Calculated properties

Nd6N3S4Br (space group Pnma) by r2SCAN -> electrons per atom (filled shells, Br 4p) 5.4, band centre from the valence band top (filled shells, Br 4p) -3.41 eV
orthorhombic Mg5 Sn1 Y6 (space group Cmmm, orthorhombic) by r2SCAN -> electrons per atom (filled shells, Y 4d) 2.4, band centre from the Fermi level (filled shells, Y 4d) -1.21 eV, electrons per atom (filled shells, Sn 5s) 1.4, band centre from the Fermi level (filled shells, Sn 5s) -7.65 eV, electrons per atom (filled shells, Sn 5p) 3.4, band centre from the Fermi level (filled shells, Sn 5p) -2.31 eV
tetragonal Al2 Au1 Ca1 Pt1 (space group P4/nmm, tetragonal) by r2SCAN -> electrons per atom (filled shells, Pt 5d) 9.2, band centre from the Fermi level (filled shells, Pt 5d) -3.90 eV, electrons per atom (filled shells, Au 5d) 9.7, band centre from the Fermi level (filled shells, Au 5d) -5.42 eV, electrons per atom (filled shells, Al 3p) 2.4, band centre from the Fermi level (filled shells, Al 3p) -3.36 eV
tetragonal Mg1 P2 Rh5 Sc1 (space group P4/mmm, tetragonal) by r2SCAN -> electrons per atom (filled shells, Sc 3d) 1.7, band centre from the Fermi level (filled shells, Sc 3d) -2.83 eV, electrons per atom (filled shells, Rh 4d) 8.4, band centre from the Fermi level (filled shells, Rh 4d) -2.73 eV, electrons per atom (filled shells, P 3p) 3.5, band centre from the Fermi level (filled shells, P 3p) -5.47 eV
monoclinic Mo4 Nb2 Ta1 W2 (space group C2/m, monoclinic) by r2SCAN -> electrons per atom (filled shells, Mo 4d) 5.2, band centre from the Fermi level (filled shells, Mo 4d) -2.53 eV
LaMn2Ge2 (space group I4/mmm) by r2SCAN -> electrons per atom (filled shells, Ge 4s) 1.4, band centre from the Fermi level (filled shells, Ge 4s) -9.02 eV, electrons per atom (filled shells, Ge 4p) 3.3, band centre from the Fermi level (filled shells, Ge 4p) -2.93 eV
tetragonal B1 Hf2 Ni2 Rh4 (space group I4/mmm, tetragonal) by r2SCAN -> electrons per atom (filled shells, B 2p) 2.5, band centre from the Fermi level (filled shells, B 2p) -4.95 eV
orthorhombic Ni2 Zn9 Zr3 (space group Immm, orthorhombic) by r2SCAN -> electrons per atom (filled shells, Zr 4d) 3.6, band centre from the Fermi level (filled shells, Zr 4d) -1.94 eV, electrons per atom (filled shells, Ni 3d) 9.0, band centre from the Fermi level (filled shells, Ni 3d) -1.94 eV, electrons per atom (filled shells, Zn 3d) 9.9, band centre from the Fermi level (filled shells, Zn 3d) -7.43 eV
tetragonal Bi1 Pd9 Sc2 (space group P4/mmm, tetragonal) by r2SCAN -> electrons per atom (filled shells, Bi 6p) 2.9, band centre from the Fermi level (filled shells, Bi 6p) -4.70 eV
Ba3Pd3Al (space group Cmcm) by r2SCAN -> electrons per atom (filled shells, Ba 5p) 6.0, band centre from the Fermi level (filled shells, Ba 5p) -13.95 eV, electrons per atom (filled shells, Pd 4d) 9.6, band centre from the Fermi level (filled shells, Pd 4d) -2.83 eV, electrons per atom (filled shells, Al 3p) 2.4, band centre from the Fermi level (filled shells, Al 3p) -2.14 eV
orthorhombic Au3 Sb2 (space group Ibam, orthorhombic) by r2SCAN -> electrons per atom (filled shells, Au 5d) 9.7, band centre from the Fermi level (filled shells, Au 5d) -4.81 eV, electrons per atom (filled shells, Sb 5s) 1.8, band centre from the Fermi level (filled shells, Sb 5s) -9.43 eV, electrons per atom (filled shells, Sb 5p) 3.4, band centre from the Fermi level (filled shells, Sb 5p) -3.62 eV
rhombohedral Fe1 O24 P6 Sb3 (space group R3, rhombohedral) by r2SCAN+U -> electrons per atom (filled shells, Fe 3d) 5.5, band centre from the valence band top (filled shells, Fe 3d) -5.21 eV, electrons per atom (filled shells, Sb 5s) 0.7, band centre from the valence band top (filled shells, Sb 5s) -10.32 eV, electrons per atom (filled shells, Sb 5p) 1.1, band centre from the valence band top (filled shells, Sb 5p) -6.95 eV
tetragonal Ag2 As1 Ba1 Sb1 (space group P4/nmm, tetragonal) by r2SCAN+rVV10 -> electrons per atom (filled shells, Sb 5p) 4.3, band centre from the Fermi level (filled shells, Sb 5p) -2.36 eV, electrons per atom (filled shells, As 4s) 1.8, band centre from the Fermi level (filled shells, As 4s) -10.75 eV, electrons per atom (filled shells, As 4p) 4.0, band centre from the Fermi level (filled shells, As 4p) -2.85 eV
tetragonal Ag1 Ba2 Pd4 Sn3 (space group P-4m2, tetragonal) by r2SCAN -> electrons per atom (filled shells, Sn 5s) 1.6, band centre from the Fermi level (filled shells, Sn 5s) -7.39 eV, electrons per atom (filled shells, Sn 5p) 3.0, band centre from the Fermi level (filled shells, Sn 5p) -2.52 eV
monoclinic C7H4AgNO2S2 (space group P21/c, monoclinic) by r2SCAN+rVV10 -> electrons per atom (filled shells, N 2p) 3.7, band centre from the valence band top (filled shells, N 2p) -4.80 eV, electrons per atom (filled shells, H 1s) 0.7, band centre from the valence band top (filled shells, H 1s) -6.44 eV, electrons per atom (filled shells, S 3p) 2.9, band centre from the valence band top (filled shells, S 3p) -4.01 eV
tetragonal Co1 Ni1 Pt2 Ti2 Zn2 (space group P-4m2, tetragonal) by r2SCAN -> electrons per atom (filled shells, Pt 5d) 9.0, band centre from the Fermi level (filled shells, Pt 5d) -4.30 eV, electrons per atom (filled shells, Zn 3d) 10, band centre from the Fermi level (filled shells, Zn 3d) -7.43 eV
tetragonal Co1 Pt9 Sn2 (space group P4/mmm, tetragonal) by r2SCAN -> electrons per atom (filled shells, Sn 5p) 2.5, band centre from the Fermi level (filled shells, Sn 5p) -5.33 eV
hexagonal B4 Sc1 Ti1 (space group P6/mmm, hexagonal) by r2SCAN -> electrons per atom (filled shells, Sc 3d) 1.9, band centre from the Fermi level (filled shells, Sc 3d) -2.48 eV, electrons per atom (filled shells, Ti 3d) 2.8, band centre from the Fermi level (filled shells, Ti 3d) -2.74 eV, electrons per atom (filled shells, B 2p) 2.6, band centre from the Fermi level (filled shells, B 2p) -4.19 eV
tetragonal Ir3 Pt1 Si4 Zr2 (space group P-4m2, tetragonal) by r2SCAN -> electrons per atom (filled shells, Zr 4d) 3.0, band centre from the Fermi level (filled shells, Zr 4d) -2.53 eV, electrons per atom (filled shells, Ir 5d) 8.1, band centre from the Fermi level (filled shells, Ir 5d) -3.87 eV, electrons per atom (filled shells, Pt 5d) 8.9, band centre from the Fermi level (filled shells, Pt 5d) -5.02 eV
trigonal Cs1 Fe1 Mo2 O8 (space group P-3, trigonal) by r2SCAN+U -> electrons per atom (filled shells, O 2p) 4.8, band centre from the valence band top (filled shells, O 2p) -1.88 eV
monoclinic Au1 Ba4 Ni1 (space group C2/c, monoclinic) by r2SCAN -> electrons per atom (filled shells, Ba 5p) 6.0, band centre from the Fermi level (filled shells, Ba 5p) -14.42 eV, electrons per atom (filled shells, Ni 3d) 9.2, band centre from the Fermi level (filled shells, Ni 3d) -1.49 eV, electrons per atom (filled shells, Au 5d) 9.8, band centre from the Fermi level (filled shells, Au 5d) -4.70 eV
rhombohedral H6 Na2 O6 Sn1 (space group R-3, rhombohedral) by r2SCAN+rVV10 -> electrons per atom (filled shells, Sn 5s) 0.7, band centre from the valence band top (filled shells, Sn 5s) -6.29 eV, electrons per atom (filled shells, Sn 5p) 1.0, band centre from the valence band top (filled shells, Sn 5p) -3.77 eV, electrons per atom (filled shells, O 2p) 5.1, band centre from the valence band top (filled shells, O 2p) -2.10 eV
BaAgSeI (space group R-3m) by r2SCAN+rVV10 -> electrons per atom (filled shells, I 5p) 5.7, band centre from the valence band top (filled shells, I 5p) -1.54 eV
triclinic C4H4N6O7 (space group P-1, triclinic) by r2SCAN+rVV10 -> electrons per atom (filled shells, N 2p) 2.3, band centre from the valence band top (filled shells, N 2p) -5.78 eV